Computed values

We ran PBE0-D3(BJ)//ωB97X-D3(BJ) on the gas-phase dissociation MoO2Cl2 → MoO2Cl + Cl (remark: not checked against measurements) and found that its bond dissociation energy at 0 K is 4.21 eV.
When a vacant Zr site in amorphous Zr₄₁Si₁₁N₄₈ (site-averaged) is calculated with PBEsol on r2SCAN geometries (remark: not checked against measurements; a learned potential made the glass; sites were chosen for an easy hop of the host's atom), the formation energy (against bulk Zr) is 3.79 eV.
When the polar Pca2₁ phase of ZrO₂ with 6.25 cat.% Ga and compensating vacancies on 1.56% of O sites ((111) film, in-plane biaxial strain -1%, a single quasi-random Zr₃₀Ga₂O₆₃ configuration) is calculated with HSE06 on r2SCAN+rVV10 geometries (remark: not checked against measurements; the polar phase is strongly distorted), the calculated band gap (counting any defect levels) is 5.22 eV.
We ran HISS on an O vacancy in amorphous In-Ga-Zn oxide (In:Ga:Zn = 2:3:1) (174-atom sample no. 3) (remark: a learned potential made the glass; not checked against measurements) and found that its long-range migration barrier from the deepest site (charge +2) is 1.67 eV.
When the gas-phase reaction GeMeCl3 → GeCl3 + Me is calculated with ωB97M(2)//PBE0-D3(BJ), the bond dissociation enthalpy at 298 K is 339.4 kJ/mol.
When gaseous GeBrI2⁺ (cation of: bromodiiodogermyl radical) is calculated with ωB97M-V//ωB97X-D3(BJ), the ground-state spin multiplicity is 1.
When lone iron adatom on suspended monolayer 1H-WSe₂ with one W and three of its coordinating Se atoms missing, cut from the upper surface is calculated with r2SCAN+rVV10 (remark: not checked against measurements; the top is a crossing of two electronic states; assumes that the spin changes freely; leaving the opening costs more), the barrier to pass through the sheet from where it lands (from above) is 0.25 eV and the barrier to pass through the sheet from where it lands (from below) is 0.10 eV.
When the short-circuited TiN(111)/wz-Al₀.₆₇Sc₀.₃₃N(0001)/TiN(111) heterostructure with each electrode terminated by its Ti plane (8 cation planes thick, ordered alloy with zigzag chains of the rarer cation, rock-salt TiN strained to fit the film, abrupt single-domain model, with 1/3 N removed for each outermost cation at its top interface, polarized toward the top interface) is calculated with RPBE on r2SCAN+rVV10 geometries (remark: not checked against measurements; the electrode is strained by up to 5.6%), the out-of-plane electric field in the film (negative if it opposes the polarization) is -0.2 MV/cm.
We ran rev-vdW-DF2 on Al(C2H5)2I adsorbed on Al-terminated Al3Ti(110) (remark: this method missed its lab check; some starts fell apart, so it may be short-lived) and found that its adsorption energy (negative if bound) is -1.39 eV and its formation energy (against Al(s), CH4(g), HI(g) and H2(g)) is 0.44 eV.
When the gas-phase reaction Fe(acac)3 + NH3 → Fe(NH2)(acac)2 + Hacac (acac: acetylacetonato) is calculated with transition-state theory on r2SCAN-D4//PBE0-D3(BJ) (remark: not checked against measurements; the saddle lies below the separated products; a ground state's spin is unsure; a lower saddle may have been missed; the barrier from the reactants' complex may be much higher), the log10 of the rate per molecule in s⁻¹ under 100 Pa of the co-reactant (200 °C) is -5.6, the log10 of the rate per molecule in s⁻¹ under 100 Pa of the co-reactant (300 °C) is -4.2 and the log10 of the rate per molecule in s⁻¹ under 100 Pa of the co-reactant (400 °C) is -3.2.
When a chromium interstitial (Crᵢ) in zinc-blende AlAs is calculated with r2SCAN with HSE06 band edges (remark: a lower state may be missing; a charge may not be stable; a further charge may be stable), the highest stable charge is 2 e.
We ran DD-PBE0 on HSE06 geometries on interstitial C next to interstitial C in diamond cubic Si (Fd-3m) (charge -1, spin 1/2, about Cs symmetry, nucleus: Si with 4 Si at 2.32 to 2.36 Å, 5.12 Å from the atom with the most spin, mean of 2 alike) and found that its net spin on the atom (in its Voronoi cell) is 0.016 electrons.
When a near-interface N dangling bond back-bonded to two Si for Si₃N₄ on polar GaN faces (5.2 Å into the amorphous Si3N4 from interface 1, the Ga face, (0001), of GaN against Si3N4, total charge 0, reaction: N• + H2 → N-H + H) is calculated with r2SCAN+rVV10 + transition-state theory with a kT/h prefactor (remark: one path at one site in one model; not checked against measurements), the log10 of the zero-point-corrected forward rate per second (at 125 °C) is 6.8, the log10 of the zero-point-corrected forward rate per second (at 400 °C) is 9.6, the log10 of the zero-point-corrected reverse rate per second (at 125 °C) is 4.8 and the log10 of the zero-point-corrected reverse rate per second (at 400 °C) is 8.3.
We ran transition-state theory on HSE06-D3(BJ)//r2SCAN+rVV10 on the reaction O-H* + RuO4 → O-RuO3(OH)* at a full inhibitor layer of acetic acid (bound by AcOH + OH* → C2H3O2* + H2O; 3.4 per nm²), less one molecule per cell, on amorphous SiO₂ with 4.1 OH/nm² (1.45 nm² surface unit cell, gas-phase pressure of 10 Pa) (remark: not checked against measurements; one patch of a glass that a learned potential made; the slab has a lower form; with estimated vibrations) and found that its log10 of the rate constant of the reaction from the adsorbed state in s⁻¹ (250 °C) is -1.5.
When H* on clean Cu(111) (at an adsorbate coverage of 1.14 per square nanometre) is calculated with vdW-DF2 (remark: the same calculation in r2SCAN+rVV10 missed its lab check), the adsorption energy (negative if bound) is -2.37 eV and the adsorption energy (against half a free H2 molecule) is 0.08 eV.
When a chlorine substitutional on nitrogen (Cl_N) in BN (#216) (defect charge +1, spin magnetic moment 1 μB) is calculated with r2SCAN + T-matrix (remark: not checked against measurements; the defect's scattering is probably a little low; a weak resonance can come from the cell's size; leaves out scattering by the defect's spin or reorientation), the resonant phonon-scattering frequency is 11 THz.